First-principles data

monoclinic Zn2Rb3KSe4 (Cm) by DFT (r2SCAN) → mean electron mass 0.25 electron masses
monoclinic CdPb2O2I2 (C2/m) by rVV10 → mean electron mass 0.44 electron masses
orthorhombic ScAsO4 (scandium arsenate) (Pbcn) by GAM → mean electron mass 1.98 electron masses
orthorhombic CuCs2Fr2Br3 (Cmmm) by BLYP+SOC → mean electron mass 0.57 electron masses
monoclinic AlInS2 (C2/c) by DFT (r2SCAN) → mean electron mass 0.21 electron masses
Al5As4Sb (R3m) by revTPSS → mean electron mass 0.31 electron masses
AlB2P2Sb (P3m1) by hybrid DFT (HSE06) → mean electron mass 0.35 electron masses
orthorhombic ZnCdMgSe3 (Imm2) by DFT (r2SCAN) → mean electron mass 0.15 electron masses
Na2CdGeSeS3 (Cm) by DFT (LDA) → mean electron mass 0.46 electron masses
orthorhombic AlGa5As6 (C222) by DFT (r2SCAN) → mean electron mass 0.07 electron masses
tetragonal Ba2FrF5 (I4/mmm) by MS0 → mean electron mass 0.47 electron masses
B2NP (P-4m2) by GFN1-xTB (tight binding) → mean electron mass 0.63 electron masses